Computed values

gaseous CrMe2, name: dimethylchromium by binary-encounter-Bethe (BEB) theory on G0W0 levels//ωB97X-D3(BJ) (remark: not checked against measurements) → total cross section for ionization by electron impact at 10 eV 0.325 Å², total cross section for ionization by electron impact at 12 eV 1.09 Å², total cross section for ionization by electron impact at 15 eV 2.61 Å², total cross section for ionization by electron impact at 20 eV 5.24 Å², total cross section for ionization by electron impact at 30 eV 8.69 Å², total cross section for ionization by electron impact at 50 eV 11.2 Å²
gaseous WOS2, name: oxodisulfidotungsten by binary-encounter-Bethe (BEB) theory on G0W0 levels//ωB97X-D3(BJ) (remark: not checked against measurements) → total cross section for ionization by electron impact at 10 eV 0.113 Å², total cross section for ionization by electron impact at 12 eV 1.06 Å², total cross section for ionization by electron impact at 15 eV 3.41 Å², total cross section for ionization by electron impact at 20 eV 6.87 Å², total cross section for ionization by electron impact at 30 eV 11.2 Å², total cross section for ionization by electron impact at 50 eV 14.1 Å²
gaseous ReO2(OMe), name: methoxodioxorhenium by binary-encounter-Bethe (BEB) theory on G0W0 levels//ωB97X-D3(BJ) (remark: not checked against measurements) → total cross section for ionization by electron impact at 10 eV 0.139 Å², total cross section for ionization by electron impact at 12 eV 0.446 Å², total cross section for ionization by electron impact at 15 eV 1.52 Å², total cross section for ionization by electron impact at 20 eV 4.03 Å², total cross section for ionization by electron impact at 30 eV 7.83 Å², total cross section for ionization by electron impact at 50 eV 11.3 Å²
gaseous IrOBr3, name: tribromooxoiridium by binary-encounter-Bethe (BEB) theory on G0W0 levels//ωB97X-D3(BJ) (remark: not checked against measurements) → total cross section for ionization by electron impact at 10 eV 0.0863 Å², total cross section for ionization by electron impact at 12 eV 1.01 Å², total cross section for ionization by electron impact at 15 eV 3.75 Å², total cross section for ionization by electron impact at 20 eV 8.49 Å², total cross section for ionization by electron impact at 30 eV 14.4 Å², total cross section for ionization by electron impact at 50 eV 18.8 Å²
gaseous Sb(SMe)3, name: tris(methanethiolato)antimony by binary-encounter-Bethe (BEB) theory on G0W0 levels//ωB97X-D3(BJ) (remark: not checked against measurements) → total cross section for ionization by electron impact at 10 eV 0.869 Å², total cross section for ionization by electron impact at 12 eV 2.99 Å², total cross section for ionization by electron impact at 15 eV 6.73 Å², total cross section for ionization by electron impact at 20 eV 13.2 Å², total cross section for ionization by electron impact at 30 eV 21.5 Å², total cross section for ionization by electron impact at 50 eV 26.8 Å²
gaseous Al(NCO)2, name: bis(isocyanato)aluminium by binary-encounter-Bethe (BEB) theory on G0W0 levels//ωB97X-D3(BJ) (remark: not checked against measurements) → total cross section for ionization by electron impact at 10 eV 0.0959 Å², total cross section for ionization by electron impact at 12 eV 0.385 Å², total cross section for ionization by electron impact at 15 eV 1.47 Å², total cross section for ionization by electron impact at 20 eV 3.71 Å², total cross section for ionization by electron impact at 30 eV 7.39 Å², total cross section for ionization by electron impact at 50 eV 10.8 Å²
gaseous ScCl2(NEtMe), name: dichloro(ethylmethylamido)scandium by binary-encounter-Bethe (BEB) theory on G0W0 levels//ωB97X-D3(BJ) (remark: not checked against measurements) → total cross section for ionization by electron impact at 10 eV 0.121 Å², total cross section for ionization by electron impact at 12 eV 0.647 Å², total cross section for ionization by electron impact at 15 eV 3.39 Å², total cross section for ionization by electron impact at 20 eV 8.46 Å², total cross section for ionization by electron impact at 30 eV 15.4 Å², total cross section for ionization by electron impact at 50 eV 20.8 Å²
gaseous WO2S, name: dioxosulfidotungsten by binary-encounter-Bethe (BEB) theory on G0W0 levels//ωB97X-D3(BJ) (remark: not checked against measurements) → total cross section for ionization by electron impact at 10 eV 0.0154 Å², total cross section for ionization by electron impact at 12 eV 0.554 Å², total cross section for ionization by electron impact at 15 eV 2.06 Å², total cross section for ionization by electron impact at 20 eV 4.77 Å², total cross section for ionization by electron impact at 30 eV 8.30 Å², total cross section for ionization by electron impact at 50 eV 11.1 Å²
gaseous SiH2(NCO), name: dihydrido(isocyanato)silicon by binary-encounter-Bethe (BEB) theory on G0W0 levels//ωB97X-D3(BJ) (remark: not checked against measurements) → total cross section for ionization by electron impact at 10 eV 0.130 Å², total cross section for ionization by electron impact at 12 eV 0.397 Å², total cross section for ionization by electron impact at 15 eV 1.20 Å², total cross section for ionization by electron impact at 20 eV 2.99 Å², total cross section for ionization by electron impact at 30 eV 5.74 Å², total cross section for ionization by electron impact at 50 eV 8.02 Å²
gaseous RhH(CO)3, name: tricarbonylhydridorhodium by binary-encounter-Bethe (BEB) theory on G0W0 levels//ωB97X-D3(BJ) (remark: not checked against measurements) → total cross section for ionization by electron impact at 10 eV 0.302 Å², total cross section for ionization by electron impact at 12 eV 1.14 Å², total cross section for ionization by electron impact at 15 eV 2.51 Å², total cross section for ionization by electron impact at 20 eV 5.25 Å², total cross section for ionization by electron impact at 30 eV 9.96 Å², total cross section for ionization by electron impact at 50 eV 14.1 Å²
gaseous GaH3(py), name: trihydrido(pyridine)gallium by binary-encounter-Bethe (BEB) theory on G0W0 levels//ωB97X-D3(BJ) (remark: not checked against measurements) → total cross section for ionization by electron impact at 10 eV 0.0660 Å², total cross section for ionization by electron impact at 12 eV 0.997 Å², total cross section for ionization by electron impact at 15 eV 2.90 Å², total cross section for ionization by electron impact at 20 eV 6.52 Å², total cross section for ionization by electron impact at 30 eV 11.9 Å², total cross section for ionization by electron impact at 50 eV 16.3 Å²
gaseous TaOF, name: fluorooxotantalum by binary-encounter-Bethe (BEB) theory on G0W0 levels//ωB97X-D3(BJ) (remark: not checked against measurements; spin-contaminated) → total cross section for ionization by electron impact at 10 eV 0.425 Å², total cross section for ionization by electron impact at 12 eV 0.904 Å², total cross section for ionization by electron impact at 15 eV 1.79 Å², total cross section for ionization by electron impact at 20 eV 3.39 Å², total cross section for ionization by electron impact at 30 eV 5.49 Å², total cross section for ionization by electron impact at 50 eV 7.18 Å²